Q: What does RPBE give for a single Ru adatom on Cu(111) with a quarter monolayer of S (remark: not checked against measurements; functionals disagree on its spin; the added element's arrangement is assumed)?
A: The adatom migration barrier for hopping in the most favourable direction is 0.790 eV.